compound & symmetry & case & lab value & theory & remark & result \\
\hline
PbSi$_{9}$(11$\bar{2}$0) surface & #160 & 7.9 Å film & - & LDA & - & electronic DOS g(E$_{F}$) 0.266 states/eV per atom \\
InGaNAs & - & (11-20) film, about 7 Å thick (on the ordered crystal's own axes), with P for the outermost As & - & r²SCAN & - & IP 4.83 eV \\
ordered AlAs$_{0.6}$Sb$_{0.4}$ & #5 & Se atom occupying a Sb lattice site, 1 in 6 & - & GGA-PBE & - & cell parameter a 13.17 Å; lattice parameter b 5.909 Å; lattice parameter c 9.318 Å; ⟨d$_{NN}$⟩ (dopant site, 4-fold coordination) 2.609 Å; change in average atomic volume -1.283 % \\
tungsten digermanide (WGe$_{2}$) & #139 & Ta atom occupying a W lattice site, 11.1% Ta & - & MS2 & - & DOS within ~0.4 eV of E$_{F}$ 0.299 states/eV per atom \\
dolomite-type Mg$_{0.5}$Cd$_{0.5}$CO$_{3}$ & - & Li atom occupying a Mg lattice site, 1 in 4 & - & r²SCAN & - & cell parameter a 4.794 Å; lattice parameter c 15.58 Å; ⟨d$_{NN}$⟩ (dopant site, 6-fold coordination) 2.130 Å; change in average atomic volume 0.274 % \\
TaNbAsP & Imm2 & - & - & PET-OMAD-S (machine-learned potential) & - & Hill-averaged shear modulus G$_{H}$ 92.44 GPa; VRH Young's modulus 236.2 GPa \\
InAl$_{2}$N$_{2}$As(11$\bar{2}$0) surface & #156 & 3.5 Å film & - & r2SCAN+D3(BJ) & - & surface energy 0.72 J/m² \\
AuAg$_{3}$(0001) surface & #194 & 4.8 Å film & - & PW91 & doubtful: it includes the strain energy of another functional's geometry & surface energy 0.71 J/m² \\
TiO2-II & Pbcn & (010) surface, 5.6 Å film & TiO2 (rutile, P42/mnm): mean surface energy = 2.2 J/m² (surface enthalpy) & GGA-PBE & - & surface energy 0.76 J/m² \\
RuAl & P4/mmm & neutral Ru vacancy, under -2.4% of biaxial strain in the (001) plane, 32-atom cell & - & AM05 & - & DOS within ~0.4 eV of E$_{F}$ 0.706 states/eV per atom \\
TiMo$_{3}$CN$_{3}$ & #156 & O atom occupying a C lattice site, 1 in 4 & - & GGA-PBE & - & DOS within ~0.4 eV of E$_{F}$ 0.367 states/eV per atom \\
orthorhombic barium iodide(0 0 1) surface & - & 16.3 Å film & - & HSE06@PBE & - & electron affinity (EA) 2.00 eV \\